Simulation summary

MoNbS3Se (Pm) by DFT-LDA -> density of states within about 0.2 eV of the Fermi level 0.501 states/eV per atom
HfWSi2 (Pmmm), at 3 GPa by WC -> density of states within about 0.2 eV of the Fermi level 0.532 states/eV per atom, mean Fermi velocity 5.424 10⁵ m/s